Computed values

At the r²SCAN+rVV10 level, a surface Cu atom (bonded to 8 Cu, and to O of the adsorbate; level with the adsorbate-free surface's top heavy atom; one of 4 alike) beside the adsorbed product of the step H2O → OH* + H* (H2O dissociates at a bond to H) on bare (100)-oriented copper surface (areal coverage of 0.99 per square nanometer) (remark: the product may have lower forms) shows a shortest bond length Cu-Cu of 2.45 Å, a longest bond length Cu-Cu of 2.59 Å and a bond length Cu-O (to the adsorbate) of 2.14 Å.